Computed values

Formula & System & Theory & Remark & Reaction energy of the ligand's uptake [eV] \\
\hline
sixfold-coordinated site on GaF3(01-12) & reaction Ga* + F* + Hhfac(g) → Ga(hfac)* + HF(g) at a top Ga atom (originally bonded to 6 F), simulation cell with a 2.01 nm² cross-section parallel to the surface & ωB97M-V//r2SCAN+rVV10 & not checked against measurements & -1.04 \\
fluorinated w-ZnO(10-10) (11.9 F/nm²) & reaction Zn(OiPr)* + F* + iPrOH(g) → Zn(OiPr)2* + HF(g) at a top Zn atom (originally bonded to 4 F and 1 O), simulation cell with a 1.34 nm² cross-section parallel to the surface & rev-vdW-DF2//r2SCAN+rVV10 & not checked against measurements; the surface is metastable, as it has a lower form & 0.01 \\
5-coordinated surface site of ScF3 (100) & reaction Sc* + F* + Sn(acac)2(g) → Sc(acac)* + SnF(acac)(g) at a top Sc atom (originally bonded to 5 F), simulation cell with a 1.62 nm² cross-section parallel to the surface & HSE06-D3(BJ)//r2SCAN+rVV10 & not checked against measurements & -1.16 \\
β-ZrF4(100) slab & reaction Zr* + pyridine(g) → Zr(py)* (py = pyridine) at a top Zr atom (originally bonded to 6 F), simulation cell with a 1.54 nm² cross-section parallel to the surface & ωB97M-V//r2SCAN+rVV10 & not checked against measurements & -1.80 \\
F-terminated bixbyite In2O3(111) (3.4 F nm⁻²) & reaction In(CH3)* + F* + CH4(g) → In(CH3)2* + HF(g) at a top In atom (originally bonded to 3 O and 3 F), simulation cell with a 1.78 nm² cross-section parallel to the surface & ωB97M-V//r2SCAN+rVV10 & not checked against measurements; a state may be metastable & 3.36 \\
NiCl2(10-14) & reaction Ni(OCH3)* + Cl* + CH3OH(g) → Ni(OCH3)2* + HCl(g) at a top Ni atom (originally bonded to 5 Cl), 1.44 nm² cell & ωB97M-V//r2SCAN+rVV10 & not checked against measurements & 0.45 \\
β-ZrF4(100) slab & reaction Zr(C2H5)* + F* + Zn(C2H5)2(g) → Zr(C2H5)2* + ZnF(C2H5)(g) at a top Zr atom (originally bonded to 6 F), simulation cell with a 1.54 nm² cross-section parallel to the surface & RPBE//r2SCAN+rVV10 & not checked against measurements & 2.05 \\
α-PdCl2(110) & reaction Pd* + TMEDA(g) → Pd(TMEDA)* (TMEDA = tetramethylethylenediamine) at a top Pd atom (originally bonded to 4 Cl), simulation cell with a 1.55 nm² cross-section parallel to the surface & HSE06-D3(BJ)//r2SCAN+rVV10 & not checked against measurements & -1.29 \\
clean (0001)-oriented α-Al2O3 slab & reaction AlCl3* + CO(g) → AlCl3(CO)* at a top Al atom (originally bonded to 3 O), simulation cell with a 1.37 nm² cross-section parallel to the surface & RPBE//r2SCAN+rVV10 & not checked against measurements; a state may be metastable & 1.87 \\
(001) CuCl2 & reaction Cu* + Cl* + Hhfac(g) → Cu(hfac)* + HCl(g) at a top Cu atom (originally bonded to 4 Cl), simulation cell with a 1.67 nm² cross-section parallel to the surface & RPBE//r2SCAN+rVV10 & not checked against measurements; a lower magnetic state may exist; its electronic state is in doubt & 1.48 \\
fluorinated monoclinic HfO2(-111), with 18.3 F per nm² & reaction HfBr3* + F* + SiBr4(g) → HfBr4* + SiFBr3(g) at a top Hf atom (originally bonded to already come out onto the surface, 6.3 Å from its site, and has 6 F), in a rebuilt form of the surface, 1.31 nm² cell & HSE06-D3(BJ)//r2SCAN+rVV10 & not checked against measurements; a state may be metastable; the surface has many rebuilt forms, and lower ones may exist; the surface is metastable, as it has a lower form & -0.07 \\
ZnF2(110) & reaction Zn* + F* + HCl(g) → ZnCl* + HF(g) at a top Zn atom (originally bonded to 5 F), 1.65 nm² cell & r2SCAN+rVV10 & not checked against measurements & -0.25 \\
(01-12) InF3 & reaction In* + CO(g) → In(CO)* at a top In atom (originally bonded to 6 F), simulation cell with a 1.17 nm² cross-section parallel to the surface & r2SCAN+rVV10 & not checked against measurements & -0.32 \\
chlorinated monoclinic HfO2(-111) surface at a Cl coverage of 9.2 nm⁻² & reaction Hf* + THF(g) → Hf(THF)* at a top Hf atom (originally bonded to 4 O and 3 Cl), simulation cell with a 1.31 nm² cross-section parallel to the surface & r2SCAN+rVV10 & not checked against measurements; includes the strain of a crowded layer; may include a rearrangement of the surface & -1.41 \\
Cu(111) with an adatom & reaction Cu* + HCOOH(g) → Cu(HCOO)* + 0.5 H2(g) at the added Cu atom (originally bonded to 3 Cu), 1.37 nm² cell & rev-vdW-DF2//r2SCAN+rVV10 & not checked against measurements & -0.89 \\
SiO2(101) (α-cristobalite) with 4.9 F nm⁻² & reaction Si* + F* + SiI4(g) → SiI* + SiFI3(g) at a top Si atom (originally bonded to 3 O and 1 F), simulation cell with a 1.63 nm² cross-section parallel to the surface & RPBE//r2SCAN+rVV10 & not checked against measurements & 0.28 \\